copper (No. 225), stretched along [210], otherwise unconstrained by GGA-PBEsol → true stress in tension at 10% strain 5.45 GPa